Simulation summary

Crystal & Symmetry & Theory & Calculated band gap [eV] & experiment \\
\hline
CoHPO4·H2O & R-3, rhombohedral & HSE06 & 4.85 & - \\
Sb3O2S3 & I4/mmm, tetragonal & HSE06 & 0.42 & - \\
SrZnUO5 & C2/c, monoclinic & HSE06 & 3.70 & - \\
C11H11N3S2 & P-1 & HSE06 & 3.68 & - \\
HfO2 & Pca21, orthorhombic & HSE06 & 6.09 & HfO2 (phase not stated): band gap = 5.6 eV (approximate, gate dielectric) \\
ScZrCu2 & Pm & r²SCAN & 0.00 & - \\
GdGeSbO6 & P312, trigonal & HSE06 & 5.43 & - \\
K2TlAsCl6 & R3, rhombohedral & HSE06 & 2.86 & - \\
MgGaBi & F-43m, cubic & r²SCAN+rVV10 & 0.28 & - \\
PdF3 & P321, trigonal & HSE06 & 0.22 & - \\
C10H9BrN4OS & P-1, triclinic & r²SCAN+rVV10 & 2.44 & - \\
Na4Ac3ScS8 & R-3m, rhombohedral & r²SCAN+rVV10 & 2.52 & - \\
CdMnCl4 & R-3m & HSE06 & 4.48 & - \\
Tl2Ba2S3 & C2/m, monoclinic & HSE06 & 1.90 & - \\
Li4RhGeO6 & C2, monoclinic & r²SCAN & 0.29 & - \\
Ra3Nb2VO9 & P-3m1 & HSE06 & 1.74 & - \\